Q: What does r²SCAN give for MgZnO2 (Pmc21) with Ga on 3.12% of the Zn sites (6.6×10²⁰ cm⁻³) (ordered alloy, periodic array of neutral dopants, at the undoped r2SCAN lattice, no spin-orbit coupling) (remark: not checked against measurements)?
A: The number of free electrons per dopant is 1.

Task: estimate the r²SCAN result for InAlP2 (P-4m2) with 3.12% of the P sites occupied by Te (6.8×10²⁰ cm⁻³) (ordered alloy, periodic array of neutral dopants, at the undoped r2SCAN lattice, no spin-orbit coupling) (remark: not checked against measurements).
Answer: number of free electrons per dopant 1

Task: estimate the HSE06 on r²SCAN geometries result for MgZnO2:Ce (space group Pmc2₁) with Ce substituting 12.5% of Mg, [Ce_Mg] = 2.6×10²¹ cm⁻³ (ordered alloy, periodic array of neutral dopants, at the undoped r2SCAN lattice, no spin-orbit coupling) (remark: not checked against measurements; one dopant per cell can't show mixed charge states).
Answer: number of free electrons per dopant 1

Task: estimate the LAK on r²SCAN geometries result for Zn2SnO4 (P4122) with Cl on 3.12% of the O sites (1.5×10²¹ cm⁻³) (periodic array of neutral dopants, site beside 3 Zn and 1 Sn, at the undoped r2SCAN lattice, site symmetry 1, no spin-orbit coupling) (remark: not checked against measurements).
Answer: number of free electrons per dopant 1

Q: What does TASK on r²SCAN geometries give for MgZnO2 (Pmc21) with W on 3.12% of the Mg sites (6.6×10²⁰ cm⁻³) (ordered alloy, periodic array of neutral dopants, at the undoped r2SCAN lattice, site symmetry m, no spin-orbit coupling) (remark: not checked against measurements; another form is close in energy, and other methods may prefer it; one dopant per cell can't show mixed charge states)?
A: The number of free electrons per dopant is 1.

Task: estimate the HSE06 on r²SCAN geometries result for bulk AlP (F-43m) in which Si substitutes for 6.25% of the Al (N_Si = 1.5×10²¹ cm⁻³) (periodic array of neutral dopants, at the undoped r2SCAN lattice, no spin-orbit coupling) (remark: not checked against measurements).
Answer: number of free electrons per dopant 1 and theoretical band gap of the undoped host 2.284 eV

Q: What does LAK on r²SCAN geometries give for MgZnO2:In (space group Pmc2₁) with In substituting 12.5% of Mg, [In_Mg] = 2.6×10²¹ cm⁻³ (ordered alloy, periodic array of neutral dopants, at the undoped r2SCAN lattice, no spin-orbit coupling) (remark: not checked against measurements)?
A: The number of free electrons per dopant is 1.

Q: What does HSE06 on r²SCAN geometries give for α-Ga2O3 (R-3c) with Ge on 3.12% of the Ga sites (1.3×10²¹ cm⁻³) (periodic array of neutral dopants, at the undoped r2SCAN lattice, no spin-orbit coupling) (remark: not checked against measurements)?
A: The number of free electrons per dopant is 1 and the theoretical band gap of the undoped host is 4.616 eV.

Q: What does r²SCAN give for F-43m CdTe containing 9.0×10²⁰ cm⁻³ of Br_Te defects (6.25% of Te sites) (periodic array of neutral dopants, at the undoped r2SCAN+rVV10 lattice, no spin-orbit coupling) (remark: not checked against measurements)?
A: The number of free electrons per dopant is 1.

Task: estimate the LAK on r²SCAN geometries result for SnO2:Br (P42/mnm, 1.04% of O sites, [Br] = 5.7×10²⁰ cm⁻³) (periodic array of neutral dopants, at the undoped r2SCAN lattice, site symmetry mm2, no spin-orbit coupling) (remark: not checked against measurements; another form is close in energy, and other methods may prefer it).
Answer: number of free electrons per dopant 1

Task: estimate the HSE06 on r²SCAN geometries result for InGaZnO4 (R3m) with Sb on 25% of the Zn sites (3.1×10²¹ cm⁻³) (crystal with Ga and Zn in separate layers, periodic array of neutral dopants, at the undoped r2SCAN lattice, site symmetry 1, no spin-orbit coupling) (remark: not checked against measurements; the host is distorted throughout the cell; another form is close in energy, and other methods may prefer it; one dopant per cell can't show mixed charge states).
Answer: number of free electrons per dopant 1

Q: What does HSE06 on r²SCAN geometries give for MgZnO2:In (space group Pmc2₁) with In substituting 6.25% of Zn, [In_Zn] = 1.3×10²¹ cm⁻³ (ordered alloy, periodic array of neutral dopants, at the undoped r2SCAN lattice, no spin-orbit coupling) (remark: not checked against measurements)?
A: The number of free electrons per dopant is 1 and the theoretical band gap of the undoped host is 3.844 eV.

Q: What does HSE06 on r²SCAN geometries give for Al_Cd-doped wurtzite CdS (P63mc, 2.78% of Cd sites, 5.5×10²⁰ cm⁻³) (periodic array of neutral dopants, at the undoped r2SCAN+rVV10 lattice, no spin-orbit coupling) (remark: not checked against measurements)?
A: The number of free electrons per dopant is 1 and the theoretical band gap of the undoped host is 2.215 eV.

Q: What does HSE06 on r²SCAN geometries give for cubic ZnS (F-43m) with Br/(Br+S) = 6.25% (1.6×10²¹ cm⁻³) (periodic array of neutral dopants, at the undoped r2SCAN lattice, no spin-orbit coupling) (remark: not checked against measurements)?
A: The number of free electrons per dopant is 1 and the theoretical band gap of the undoped host is 3.355 eV.

Task: estimate the LAK on r²SCAN geometries result for cubic SrTiO3 (Pm-3m) with La/(La+Sr) = 6.25% (1.0×10²¹ cm⁻³) (periodic array of neutral dopants, at the undoped r2SCAN lattice, no spin-orbit coupling) (remark: not checked against measurements; forms that distort the whole host were lower).
Answer: number of free electrons per dopant 1

Q: What does TASK on r²SCAN geometries give for Ce-substituted α-Ga2O3 (R-3c) ([Ce] = 1.3×10²¹ cm⁻³, 3.12% of Ga sites) (periodic array of neutral dopants, at the undoped r2SCAN lattice, no spin-orbit coupling) (remark: not checked against measurements; one dopant per cell can't show mixed charge states; dopant states pin the Fermi level, so the carrier count is an estimate)?
A: The number of free electrons per dopant is 0.12.